Computed values

When OsSiS in Pmn21 is calculated with r2SCAN+rVV10, the volume is 15.2 Å³/atom. When BIr in F-43m is calculated with r²SCAN, the calculated Kane energy of the transition across the least direct gap is 5.35 eV. We ran r2SCAN+U on ZrTiV2O6 in R3 and found that its calculated height of the onset of absorption above the band gap is 0.11 eV, its birefringence at 589 nm is 1.111 and its refractive index at 589 nm is 0.79. When RuTa3 in P4/mmm (spin-orbit: if heavy) is calculated with the Boltzmann equation for a metal (r2SCAN, scaled by Ziman's formula, with PBEsol's spin-orbit correction), the phonon-limited resistivity at 77 K by Ziman's formula is 1.34 μΩ cm. When Ge3O12Sc2Sr3 in Ia-3d (temperature: 300) is calculated with Boltzmann equation in PET-MAD, on a structure that the potential relaxed and DFT didn't, the mean lattice thermal conductivity at 300 K by the Boltzmann equation in a learned potential is 6.47 W/(m K), the lattice thermal conductivity in its best direction at 300 K by the Boltzmann equation in a learned potential is 6.47 W/(m K), the lattice thermal conductivity in its worst direction at 300 K by the Boltzmann equation in a learned potential is 6.47 W/(m K), the ratio of the best direction's lattice thermal conductivity to the worst's at 300 K by the Boltzmann equation in a learned potential is 1.00, the mean lattice thermal conductivity with one isotope of each element at 300 K by the Boltzmann equation in a learned potential is 6.50 W/(m K) and the mean width of the phonons, as a share of their frequency, at 300 K by the Boltzmann equation in a learned potential is 1.29 %. When InN2Zn in I-42d is calculated with r2SCAN+rVV10, the volume is 13.5 Å³/atom. We ran HSE06 on Cu2S4SbTl in C222 and found that its calculated least direct gap is 1.12 eV, its calculated band gap with spin-orbit coupling is 0.82 eV, its density is 5.46 g/cm³ and its energy above competing phases is 29 meV/atom. We ran r²SCAN on Al4Fe17Ga4V7 in I4/mmm (remark: the magnetic order is undecided) and found that its largest atomic moment is 2.52 μB, its magnetisation is 0.06 T, its size of the spin polarisation at Fermi level is 6 % and its lead of parallel spins over the best other order is -63 meV per magnetic atom. When GeSi4W7 in P4/nmm is calculated with r2SCAN, from the Fermi surface, the mean plasma frequency is 2.68 eV. We ran r²SCAN on Ni9Pt in I4/mmm and found that its formation energy is 0.14 eV/atom. Experimentally, Pt0.1Ni0.9 (alloy, Fm-3m) has a formation enthalpy of -2.72 kJ/mol, or -0.0282 eV/atom (298 K, solid solution, from solid Pt and Ni). When ordered ZnTe0.25S0.75 in I-42m is calculated with r2SCAN+rVV10, the magnetic moment is 0.00 μB/atom. We ran r2SCAN+D4 on Bi4Sb2Te3 in P-3m1 and found that its density is 8.01 g/cm³. When ordered Ga0.75Al1.25O3 in R3 (temperature: 300) is calculated with Boltzmann equation in r2SCAN, the mean lattice thermal conductivity in r2SCAN at 300 K is 13.7 W/(m K), the lattice thermal conductivity in its worst direction at 300 K by the Boltzmann equation in r2SCAN is 12.68 W/(m K), the ratio of the best direction's lattice thermal conductivity to the worst's at 300 K by the Boltzmann equation in r2SCAN is 1.23, the mean width of the phonons, as a share of their frequency, at 300 K by the Boltzmann equation in r2SCAN is 1.16 % and the share of the lattice thermal conductivity that is tunnelling between modes at 300 K by the Boltzmann equation in r2SCAN is 5.39 %. When Mn3FeNi6 in P4/mmm is calculated with r²SCAN, the density is 8.07 g/cm³, the energy above competing phases is 68 meV/atom, the cohesive energy is 4.39 eV/atom and the states at Fermi level is 0.93 per eV per atom. We ran r2SCANh on CdK2S2SeSnTe in Cc and found that its calculated band gap is 1.26 eV. When CCaN2 in R-3m is calculated with r2SCANh, the calculated band gap is 4.67 eV.